DFT results

HfZr6Ti5Fe2Se4 (Cm, No. 8) by DFT-HSE06 (remark: doubtful: it includes the strain energy of another functional's geometry) -> enthalpy of mixing ΔH_mix from the P31m end members Hf3Zr3FeSe2 and Zr3Ti3FeSe2 16.20 meV atom⁻¹